Simulation summary

According to r²SCAN+rVV10, 4H-SiC(0001), with one H on each top Si atom, after replacing 3.1 H per nm² by F (cell area 0.98 nm²) (remark: from a provisional projection; on the hexagonally stacked one of this polytype's two terraces) has a mean ICOHP of the intact back bonds to C before the modification (surface Si bonded to 1 F of the added atoms) of -7.02 eV and a mean ICOHP of the intact back bonds to C after the modification (surface Si bonded to 1 F of the added atoms) of -7.40 eV.